compound & system & theory & remark & E$_m$(Rh_i) along [$\bar{1}$01], self-interstitial [eV] & E$_m$(Rh_i) along [1$\bar{2}$1], self-interstitial [eV] \\
\hline
Rh self-diffusion along the coincidence interface of Rh(111) with bcc Ta(110) & matched at 6:5 surface cells, rotated by 19.5°, Ta strained by -0.4% and -2.4% & RPBE & the same calculation in r2SCAN missed its lab check; an idealized interface; metastable, as the host can rebuild around the defect; the defect probably lies lower away from the interface & 0.68 & 0.68 \\
Rh self-diffusion along the coincidence interface of Rh(111) with Si-terminated 3C-SiC(111) & matched at 4:3 surface cells, rotated by 30°, SiC strained by 0.7% and 0.7% & RPBE & the same calculation in r2SCAN missed its lab check; an idealized interface; metastable, as the host can rebuild around the defect; may depend on the cell's width & 1.20 & 1.20 \\